Calculated properties

crystal; space group; functional; mean bond length between the Pt site and its 12 nearest neighbours [Å]
CoNi2Pt; P2/m, no. 10; PBEsol; 2.554